DFT results

[r2SCAN meta-GGA] TiB₂ (P6/mmm), AlB2-type structure, in tension along [0001], other stresses relaxed: distance between the Ti-B neighbours that the load stretches most (at 12.5% tensile strain) = 2.503 Å, distance between the Ti-B neighbours that the load stretches most (at 15% tensile strain) = 2.530 Å, distance between the Ti-B neighbours that the load stretches most (at 17.5% tensile strain) = 2.558 Å, distance between the Ti-B neighbours that the load stretches most (at 20% tensile strain) = 2.587 Å, distance between the Ti-B neighbours that the load stretches most (at 22.5% tensile strain) = 2.615 Å, distance between the Ti-B neighbours that the load stretches most (at 25% tensile strain) = 2.645 Å